| Crystal | Space group | System | Functional | Remark | Result |
|---|---|---|---|---|---|
| cubic Sc2O3 | Ia-3 | Pd migration by the interstitial mechanism, path: the lowest for long-range travel, charge 0 | DFT-HSE06 | not checked against measurements | E_mig 0.80 eV |
| osmium | P63/mmc | vacancy-assisted lithium migration, Os-site substitutional–vacancy pair, vacancy also on the Os site | PBEsol on r2SCAN geometries | not checked against measurements | migration energy for three-dimensional diffusion 2.82 eV; E_saddle,max (solute hops) − E_min (solute–vacancy pair) 0.78 eV; solute–vacancy binding energy (positive = attractive) 0.22 eV |
| diffusion of the pair of substitutional Cl and a vacancy on Co sites along the coincidence interface of Si-terminated CoSi2(111) with Si-terminated 3C-SiC(111) | - | 9:13 surface unit cells, twist angle 13.9°, in-plane strain in SiC of 1.5% and 1.5% | DFT-r2SCAN | this method missed its lab check; an idealized interface; a path might leave an antisite behind; a lower path may exist | activation energy for migration along [-101] 3.01 eV; activation energy for migration along [1-21] 3.01 eV; lowest-direction migration energy relative to bulk 0.29 eV; migration barrier in the easiest direction minus the bulk's, plus the segregation energy -2.32 eV |
| zinc-blende Si0.5Ge0.5 | - | Mn_i migration, an ordered alloy, path: the lowest for long-range travel, charge 0 | DFT-HSE06 | an unconfirmed saddle; not checked against measurements | E_mig 0.58 eV; pressure derivative of the migration barrier, dE_m/dP 5.3 Å^3; dE_m/dε for in-plane biaxial strain, (001) plane (ε > 0 in tension, min. over orientations) -38 meV/%; dE_m/dε for in-plane biaxial strain, (001) plane (ε > 0 in tension, max. over orientations) -36 meV/%; lowest (signed) strain coefficient of the migration energy among orientations, under uniaxial tension along [110] -26 meV/%; maximum strain derivative of the migration barrier over orientations, uniaxial stress along [110] (tensile strain positive) -11 meV/% |